Computed values

When a Pd atom occupying a Ga lattice site in α-Ga2O3 is calculated with DD-RSH-CAM (remark: this charge state isn't settled), the nearest-neighbour Pd–O distance, charge state 0 is 2.00 Å, the Pd off-site displacement, q = 0 is 0.10 Å, the nearest-neighbour Pd–O distance, charge state -1 is 2.12 Å and the Pd off-site displacement, q = -1 is 0.01 Å.